Calculated properties

GeZr2S3Se3 (P3m1) (-1.5% biaxial strain in the (10-10) plane) was studied in DFT (LDA), where its energy relative to the unstrained cell equals 2.868 meV/atom and its mean in-plane stress, positive in tension equals -1.490 GPa.
Within DFT-PBEsol, TiSiC2 (R3m) (-0.5% uniaxial strain along [0001]) is found to have an energy relative to the unstrained cell of 0.325 meV/atom and a uniaxial stress, positive in tension of -1.640 GPa.
Within PET-MAD-S 1.6+D3(BJ) (machine-learned potential), plattnerite (PbO2) (+1.5% biaxial strain in the (110) plane, other dimensions held) is found to have an energy relative to the unstrained cell of 7.682 meV/atom and a mean in-plane stress, positive in tension of 5.607 GPa.
Within DFT (LDA), CsNaPdH2 (I4mm) (+0.75% biaxial strain in the (001) plane) is found to have an energy relative to the unstrained cell of 0.312 meV/atom and a mean in-plane stress, positive in tension of 0.328 GPa.
AlBAs2 (P-4m2) (+0.75% biaxial strain in the (001) plane) was studied in r²SCAN+D3(BJ), where its energy relative to the unstrained cell equals 1.130 meV/atom and its mean in-plane stress, positive in tension equals 1.359 GPa.
Within PET-OMat-S+D3(BJ) (machine-learned potential), GeSiO4 (I41md) (+2% uniaxial strain along [110]) is found to have an energy relative to the unstrained cell of 2.314 meV/atom and a uniaxial stress, positive in tension of 4.669 GPa.
Within DFT-r2SCAN, MgAs2O6 (P-31m) (-2.4% uniaxial strain along [11-20], other dimensions held) (remark: doubtful: two programs disagree under PBEsol) is found to have an energy relative to the unstrained cell of 7.148 meV/atom.
Within SevenNet-l3i5 (machine-learned potential), Fe3Ge (Pm-3m) (+0.8% biaxial strain in the (001) plane) is found to have an energy relative to the unstrained cell of 0.530 meV/atom and a mean in-plane stress, positive in tension of 0.830 GPa.
Within DFT-PBEsol, CsSrCO3F (P-6m2) (+0.75% biaxial strain in the (11-20) plane) is found to have an energy relative to the unstrained cell of 0.531 meV/atom and a mean in-plane stress, positive in tension of 0.648 GPa.
SiGe7 (P-4m2) (-2% uniaxial strain along [110]) was studied in DFT-r2SCAN, where its energy relative to the unstrained cell equals 3.037 meV/atom and its uniaxial stress, positive in tension equals -2.139 GPa.
Within DFT (LDA), ScTaO4 (I-4m2) (-2.25% uniaxial strain along [001]) is found to have an energy relative to the unstrained cell of 3.099 meV/atom and a uniaxial stress, positive in tension of -3.125 GPa.
Mg2Zn3Se4Te (R3m) (-3.6% uniaxial strain along [1-100]) was studied in r²SCAN+D3(BJ), where its energy relative to the unstrained cell equals 6.457 meV/atom and its uniaxial stress, positive in tension equals -2.235 GPa.
Si6GeCSn4 (C2) (+2.4% biaxial strain in the (001) plane, other dimensions held) was studied in DFT-HSE06, where its energy relative to the unstrained cell equals 13.99 meV/atom and its mean in-plane stress, positive in tension equals 3.962 GPa.
Within MACE-MPA-0 (machine-learned potential), Co4HfNbSi4 (Cmmm) (+0.8% uniaxial strain along [100]) is found to have an energy relative to the unstrained cell of 0.707 meV/atom and a uniaxial stress, positive in tension of 2.125 GPa.
Within PET-OMat-S (machine-learned potential), AcSCl (F-43m) (+1% biaxial strain in the (111) plane, other dimensions held) is found to have an energy relative to the unstrained cell of 2.190 meV/atom and a mean in-plane stress, positive in tension of 1.160 GPa.
rhombohedral Al4C3 (+2% biaxial strain in the (10-10) plane, other dimensions held) was studied in DFT-PBEsol, where its energy relative to the unstrained cell equals 11.01 meV/atom and its mean in-plane stress, positive in tension equals 7.406 GPa.
chalcopyrite AgAlSe2 (-2% uniaxial strain along [100]) was studied in DFT-r2SCAN, where its energy relative to the unstrained cell equals 1.089 meV/atom and its uniaxial stress, positive in tension equals -0.693 GPa.
Ta2Nb2CN (P3m1) (+1% biaxial strain in the (0001) plane) was studied in PET-MAD-S 1.6 (machine-learned potential), where its energy relative to the unstrained cell equals 2.956 meV/atom and its mean in-plane stress, positive in tension equals 3.497 GPa.
ordered Mg0.25Cd0.25Zn0.5S (P-42m) (-1% biaxial strain in the (001) plane) was studied in DFT (LDA), where its energy relative to the unstrained cell equals 0.935 meV/atom and its mean in-plane stress, positive in tension equals -0.728 GPa.
Within Stillinger-Weber (force field), Zn3S2Se (I-4m2) (-0.5% biaxial strain in the (100) plane) is found to have an energy relative to the unstrained cell of 0.408 meV/atom and a mean in-plane stress, positive in tension of -0.656 GPa.
Within DFT (LDA), SiTe2 (Ibam) (-0.75% biaxial strain in the (001) plane) is found to have an energy relative to the unstrained cell of 0.576 meV/atom and a mean in-plane stress, positive in tension of -0.281 GPa.
Within DFT-PBEsol, ordered GaAs0.25P0.25Sb0.5 (I-4) (+1% uniaxial strain along [100]) is found to have an energy relative to the unstrained cell of 0.554 meV/atom and a uniaxial stress, positive in tension of 0.727 GPa.
Within DFT-r2SCAN, B1 CdO (-1.6% uniaxial strain along [001]) is found to have an energy relative to the unstrained cell of 1.589 meV/atom, a uniaxial stress, positive in tension of -2.490 GPa and a density of states within about 0.2 eV of the Fermi level of 0.042 states/eV per atom.
Within DFT-PBEsol, Hg2Mg4SeTe5 (P3m1) (+0.8% uniaxial strain along [11-20]) is found to have an energy relative to the unstrained cell of 0.180 meV/atom and a uniaxial stress, positive in tension of 0.237 GPa.